Simulation summary

a shorted capacitor of monoclinic (P21/c) ZrO2 (001) between N-ended TiN(111) electrodes, 8 cation planes thick, clamped to the polar phase's lattice, twofold axis a along the polar phase's long axis, rock-salt TiN strained to fit the film, abrupt single-domain model, at the narrower of its two interfaces / r2SCAN+rVV10 (remark: not checked against measurements; the film didn't stay uniform, so its phase and any polarization are only the starting ones; an electrode reconstructed; the film reconstructed here) / 2D density of O(film)···Ti(electrode) close contacts: 8.8 per nm² / closest O(film)···Ti(electrode) contact: 1.93 angstrom / average O(film)–Ti(electrode) contact distance: 2.05 angstrom / 2D density of Zr(film)···N(electrode) close contacts: 7.5 per nm² / closest Zr(film)···N(electrode) contact: 2.10 angstrom / average Zr(film)–N(electrode) contact distance: 2.41 angstrom